Simulation summary

formula	system	theory	remark	O 1s BE shift (initial state only) vs. mean O BE of the defect-free film [eV]	initial-state chemical shift of the O 1s XPS binding energy from the same atom's defect-free value [eV]
non-crystalline Ga-Zn oxide of metal composition Ga:Zn = 1:1	O atom (bonded to 2 Ga and 2 Zn; 2.64 Å from the defect) at an O vacancy (charge +2; the missing O was bonded to 1 Ga and 3 Zn; nearest metals Ga at 2.5 Å, Zn at 2.6 Å, Zn at 2.7 Å, Zn at 2.8 Å and Ga at 3.6 Å)	DFT-r2SCAN	not checked against measurements; a learned potential made the glass; includes a lasting rearrangement of the glass; without the cell's charged background, about 0.2 eV higher per unit of positive charge; with the core hole its sign may differ	0.60	0.69